Computed values

Compound; Space group; Functional; Result
Am1 Cs2 O4; I4/mmm, No. 139; HSE06; computed minimum vertical gap between the valence and conduction bands 1.84 eV
ordered Y₃AsTe₀.₅Se₁.₅; C2/m, No. 12; r2SCAN+rVV10; computed band gap with SOC 0.00 eV
Sb2Se; C2/m; r2SCAN+rVV10; N(EF) with SOC 0.32 per eV per atom
C₁₃H₁₀BrF₃N₂O₂; P1̄, No. 2; r2SCAN+rVV10 shifted to the HSE06 gap; "absorption threshold for vertical transitions at α = 1 μm⁻¹ 3.58 eV; computed energy difference ΔE (absorption onset minus band gap) 0.08 eV; absorption threshold for vertical transitions at α = 10 μm⁻¹ 3.79 eV; direct-transition absorption coefficient α(589 nm) 0.00 per μm; theoretical maximum power conversion efficiency of a 0.5 μm thick solar cell from direct absorption 1.0 %"
Co1 Mn5 S8; F4̄3m, No. 216; r²SCAN; computed VBM–CBM gap 0.00 eV
Li2Bi(CO3)(PO4); P21; r²SCAN; "electron effective mass along b 3.7 m_e; electron effective mass at 4° from the a axis 8.0 m_e; electron effective mass at 4° from the normal to the ab plane 20 m_e"
C₂₄H₂₂I₆S₆; P1̄, No. 2; r2SCAN+rVV10 shifted to the HSE06 gap; "n∞ 2.42; ion-clamped dielectric constant 5.88; zero-frequency electronic birefringence Δn(0) 0.968; Δn at 589 nm 3.290; absorption threshold for vertical transitions at α = 1 μm⁻¹ 1.47 eV; computed energy difference ΔE (absorption onset minus band gap) 0.02 eV"
I6 In1 K3 Rb2; C2/m, No. 12; r2SCAN with spin–orbit coupling; "valence-band spin splitting 0.00 meV; VB spin-splitting coefficient α 0.00 eV Å; magnitude of the conduction-band spin splitting 0.00 meV; conduction band spin splitting parameter αc 0.00 eV Å"